DFT results

A (100) surface slab of Ru5Rh (thickness ≈ 12 Å, indexed as {10-11} in the underlying hexagonal cell, Ni substituted for the outermost Ru) was studied in GGA-PBEsol, where its calculated band-gap energy equals 0.0 eV. Within HISS, CaIrGa4 (0 0 1) (space group Pmma, No. 51) (13.8 Å slab) is found to have a calculated band-gap energy of 0.0 eV. Within HSE, the (001) surface of NbNi2 (space group Cmcm) (11.0 Å film) is found to have a calculated band-gap energy of 0.0 eV. NaLiMn3Te4 (space group Cm, No. 8) was studied in GGA-PBEsol, where its calculated band-gap energy equals 0.0 eV. Within HSE, the (001) surface of TiTa5W6 (space group Immm) (20.3 Å film) is found to have a calculated band-gap energy of 0.0 eV. Within HISS, ordered In0.5Al0.5Se (1 0 0) (space group C2/c, No. 15) (12.0 Å slab) is found to have a calculated band-gap energy of 0.5 eV. Sr2HfTe4 (1 0 0) (space group Pbam, No. 55) (8.2 Å slab) was studied in GGA-PBEsol, where its calculated band-gap energy equals 1.0 eV. Ni4Pd3Al (space group Fmmm, No. 69) was studied in HSE, where its calculated band-gap energy equals 0.0 eV. Within SOGGA, Ti4CO (1 1 0) (space group I41md, No. 109) (4.9 Å slab) is found to have a calculated band-gap energy of 0.0 eV. Y4BS3 (space group Cmmm, No. 65) was studied in HSEsol, where its calculated band-gap energy equals 0.0 eV. The (11-20) surface of HgGa4Sb4Te (space group R3m) (8.7 Å film) was studied in HSEsol, where its calculated band-gap energy equals 1.1 eV. Within TPSS, a free-standing 2D crystal of ScSCl (space group Pmmn, No. 59) (3-layer-thick film) is found to have a calculated band-gap energy of 2.2 eV. Within HISS, Ti2InN (10-10) (space group P63/mmc, No. 194) (7.9 Å slab) is found to have a calculated band-gap energy of 0.0 eV. Measurements on bulk Ti2InN (Cr2AlC type, P63/mmc) find a band gap of 0 eV (a metal, no gap). Within r2SCAN+D3(BJ), a free-standing 2D crystal of V2CrS6 (space group C2/m, No. 12) (2-layer-thick film) is found to have a calculated band-gap energy of 0.0 eV. Within HSEsol+SOC, Zr2NiCu (space group P21/m, No. 11) is found to have a calculated band-gap energy of 0.0 eV. RhPd4Zn5 (space group P4/mmm, No. 123) was studied in r²SCAN, where its calculated band-gap energy equals 0.0 eV. Within HSE, Co6Ni5 (space group P-1, No. 2) is found to have a calculated band-gap energy of 0.0 eV. BaMgAuAg (11-20) (space group R3m, No. 160) (9.5 Å slab) was studied in HSE, where its calculated band-gap energy equals 0.0 eV. Within HSE12, Ti3Rh6Sn2Ge (space group Immm, No. 71) is found to have a calculated band-gap energy of 0.0 eV. Within HISS+SOC, a (10-10) surface slab of InBiO2 (roughly 9 angstroms thick, using the ordered phase's crystallographic axes, outermost bismuth atoms replaced by antimony) is found to have a calculated band-gap energy of 0.0 eV. ordered Sn0.25Si0.25Ge0.5 (space group P-3m1, No. 164) was studied in HSE, where its calculated band-gap energy equals 0.0 eV. Within r²SCAN, the (100) surface of Y2HfP3 (space group I4/mmm) (11.6 Å film) is found to have a calculated band-gap energy of 0.0 eV. Al3In2As2Sb3 (space group Cm, No. 8) was studied in HSE, where its calculated band-gap energy equals 1.3 eV. A (100) surface slab of AgAlO2 (≈11 Å thick, Ag → Na substitution at the outermost Ag sites) was studied in HSE12+SOC, where its calculated band-gap energy equals 2.7 eV.